DFT-HSE06 run on H interstitial in amorphous In-Si-O (In:Si = 5:1), Fermi energy at EC, chemical potential set by ½H2 (remark: a learned potential made the glass; the activation energy is too high, to judge by measurements on In-Ga-Zn oxides) finished: standard deviation over samples of the lowest formation energy plus long-range migration barrier (charge +1) = 0.13 eV